Calculated properties

mBEEF run on K2MgGeS4 [I-42m] (remark: doubtful) finished: hole effective mass (harmonic mean over directions) = 1.666 mₑ
PET-OMat-S (machine-learned potential) run on Fe2Pt2Ni3 [I4/mmm] (remark: without LO-TO splitting) finished: highest phonon wavenumber at q = 0 (without LO–TO splitting) = 271 cm⁻¹